First-principles data

Formula & Symmetry & System & Method & Remark & Result \\
\hline
LaGaOS2 & Pbcm & - & DFT (r2SCAN) & - & phonon frequency ω of the mode with the highest Raman intensity 353 cm^-1; percentage of the total Raman spectral area in the strongest line 16; Raman efficiency (strongest line) 280 ×10⁻⁹ per cm per sr; Raman efficiency summed over all modes 1700 ×10⁻⁹ per cm per sr; mean ε$_∞$ 6.25 \\
SrCaFe$_2$As$_2$F$_2$ & No. 99 & absolute temperature 600 K & DFT (r2SCAN) & - & lattice thermal conductivity κ$_L$ of an individual 100 nm crystallite along the a axis 2.4 W m-1 K-1; κ$_L$ along b in a single 100 nm grain 2.4 W m-1 K-1; phonon thermal conductivity in the c direction inside one 100 nm grain 1.2 W m-1 K-1 \\
PtSnSe$_4$ & No. 12 & absolute temperature 600 K & r²SCAN+rVV10 & - & lattice thermal conductivity κ$_L$ of an individual 100 nm crystallite along the a axis 0.72 W m-1 K-1; κ$_L$ along b in a single 100 nm grain 7.8 W m-1 K-1; phonon thermal conductivity in the c direction inside one 100 nm grain 6.5 W m-1 K-1 \\
CsAgCl$_3$ & No. 139 & holes in the valence band & r²SCAN + spin-orbit coupling & The undoped crystal's own electrons and holes change the coefficient by 10 μV/K or more up to 10²¹ per cm³ at 300 K, up to 10²¹ at 600 K and up to 10²¹ at 900 K, and the second set's often at heavier doping and lower temperature too. Those values, of which some even have their sign reversed, hang on the overlap, and on giving electrons and holes the same relaxation time. r2SCAN can close a real gap. HSE06 gives these bands no gap & Seebeck coefficient α for a doping density of 1e+18/cm³ at 600 K -15 uV/K; Seebeck coefficient α for a doping density of 1e+19/cm³ at 600 K -15 uV/K; Seebeck coefficient α for a doping density of 1e+20/cm³ at 600 K -15 uV/K; Seebeck coefficient α for a doping density of 1e+21/cm³ at 600 K 9 uV/K \\
Mg$_2$TiTa$_2$N$_6$ & No. 12 & - & HSE06 + spin-orbit coupling & - & number density of carriers of each sign without doping at 900 K 3.1e+15 per cm³ \\
Cs$_3$Mo$_4$O$_4$(PO$_4$)$_3$ & No. 1 & absolute temperature 300 K & r²SCAN+U & - & constant-volume heat capacity 1.50 MJ/(m³ K) \\
KNaNdTaO$_5$ & No. 129 & holes in the valence band & r²SCAN + spin-orbit coupling & - & maximum power factor divided by relaxation time at 300 K 6.3 ×10¹⁰ W/(m K² s); maximum power factor divided by relaxation time at 600 K 13 ×10¹⁰ W/(m K² s); maximum power factor divided by relaxation time at 900 K 20 ×10¹⁰ W/(m K² s) \\
Ba$_2$V$_2$O$_7$ & No. 2 & absolute temperature 300 K & DFT (r2SCAN) & - & median MFP of heat-carrying phonons 12 nm; median group velocity of heat-carrying phonons 1.9 km s⁻¹; τ$_{median}$ of heat-conducting phonons 5.1 ps \\